Simulation summary

We ran r2SCAN+rVV10 on a surface Y atom (bonded to 6 O, and to O of the adsorbate; 1.2 Å below the adsorbate-free surface's top heavy atom) beside reacted MoO2Cl2 (split into ClMoO2 (on O and Y) and Cl (on Y)) on hydroxylated bixbyite Y2O3(111) surface with 3.1 bridging OH groups per nm² (at a coverage of 0.52/nm²) (remark: other products may be lower) and found that its shortest bond length Y-O is 2.20 Å, its longest bond length Y-O is 2.44 Å and its bond length Y-O (to the adsorbate) is 2.50 Å.